| Formula | System | Functional | Remark | O K-edge XAS peak cross-section (1st of 3 peaks) [Mb] | σ_abs at O K-edge peak 2 of 3 [Mb] | σ_peak (O K-edge XAS, peak 3 of 3) [Mb] |
|---|---|---|---|---|---|---|
| amorphous InGaZnO4 of low density (5.53 g/cm³) | O atom (neighbours Ga at 1.81 Å (which has 4 O), Ga at 1.83 Å (4 O), In at 2.18 Å (6 O)), defect-free, quenched sample 5, 1 eV broadening, energy scale calibrated to ZnO's measured peak | r²SCAN with a full core hole | not checked against measurements; a learned potential made the glass | 0.87 | 1.04 | 0.37 |